DFT results

α-cristobalite SiO2(101) with 4.9 Si-CH3 per nm², C atom (in CO; bonded to O, and to C and Si of the surface) of reacted CO (turned into C2H3O (with CH3 from the slab, on Si)), coverage 0.61 per nm² by r2SCAN on r2SCAN+rVV10 geometries (remark: other products may be lower; less sure, as electrons probably drifted into a level that the hole pulls down) -> q_Bader(C) with the core hole (hole charge included) -0.29 e, core-hole-induced increase in the adsorbate's Bader electron count (overestimates CT) 0.84